Calculated properties

trigonal Hf3In2C2 (space group P-3m1, #164) by r²SCAN -> bulk elastic modulus 132 GPa
tetragonal Rb2Au (space group P4_2/mnm, #136) by r²SCAN -> bulk elastic modulus 7 GPa
tetragonal Zr2Hg3 (space group I4/mmm, #139) by GGA-PBEsol -> bulk elastic modulus 108 GPa
CaNiGe3 (space group I4mm) by r²SCAN -> bulk elastic modulus 88 GPa
orthorhombic SrCu2O3 (space group Cmmm, #65) by r²SCAN+U -> bulk elastic modulus 108 GPa
monoclinic NaPd3P6 (space group C2/c, #15) by GGA-PBEsol -> bulk elastic modulus 109 GPa
trigonal LiZr3Cd3TlB4 (space group P3m1, #156) by r²SCAN -> bulk elastic modulus 87 GPa
orthorhombic Ba3Y2Ag2O5Te2 (space group Cmc2_1, #36) by r²SCAN -> bulk elastic modulus 67 GPa
orthorhombic Th3As5S (space group Pmmn, #59) by r²SCAN -> bulk elastic modulus 100 GPa
Li2MgCdAl2P4 (space group I-4) by r²SCAN -> bulk elastic modulus 69 GPa
monoclinic RbKVSeO5F (space group P2_1/c, #14) by r²SCAN -> bulk elastic modulus 14 GPa
tetragonal Ba3Sc2Te2O12 (space group P4_2/mcm, #132) by r²SCAN -> bulk elastic modulus 143 GPa
Zr3Ti2ZnSb3 (space group P63/mcm) by r²SCAN+rVV10 -> bulk elastic modulus 126 GPa
monoclinic Bi12Te17 (space group C2/m, #12) by r²SCAN+rVV10 -> bulk elastic modulus 12 GPa
orthorhombic Sr2Ag5Zn5 (space group Pmmm, #47) by r²SCAN -> bulk elastic modulus 68 GPa
trigonal Li13CuZr7N14 (space group P3, #143) by r²SCAN -> bulk elastic modulus 147 GPa
K2MgS2 (space group Ibam) by r²SCAN -> bulk elastic modulus 27 GPa
monoclinic Lu2Mg3O6 (space group C2/c, #15) by r²SCAN -> bulk elastic modulus 124 GPa
Sr3GaTe4 (space group R-3m) by r²SCAN -> bulk elastic modulus 28 GPa
tetragonal Ga3I (space group I-42d, #122) by r²SCAN+rVV10 -> bulk elastic modulus 32 GPa
MgMo2O7 (space group P21/c) by r²SCAN -> bulk elastic modulus 32 GPa
hexagonal Zr5Ni2 (space group P6_3/mmc, #194) by r²SCAN -> bulk elastic modulus 115 GPa
trigonal BeAuF7 (space group P3, #143) by r²SCAN+rVV10 -> bulk elastic modulus 18 GPa
hexagonal LaMgIn (space group P-62m, #189) by r²SCAN -> bulk elastic modulus 49 GPa
tetragonal Ti5IrO12 (space group I4_1md, #109) by r²SCAN+U -> bulk elastic modulus 240 GPa
triclinic Ni(HF2)3 (space group P-1, #2) by r²SCAN+U -> bulk elastic modulus 11 GPa
trigonal In2SbSe2 (space group P-3m1, #164) by r²SCAN+rVV10 -> bulk elastic modulus 26 GPa
orthorhombic Mo2SiSe2S4 (space group Cmm2, #35) by r²SCAN+rVV10 -> bulk elastic modulus 33 GPa
CrRuP (space group P-62m) by GGA-PBEsol -> bulk elastic modulus 222 GPa
tetragonal Cu2ThO4 (space group I4_1/a, #88) by r²SCAN+U -> bulk elastic modulus 179 GPa
VPt8 (space group I4/mmm) by r²SCAN -> bulk elastic modulus 273 GPa
rhombohedral Sc3Ti4MoN8 (space group R-3m, #166) by r²SCAN -> bulk elastic modulus 261 GPa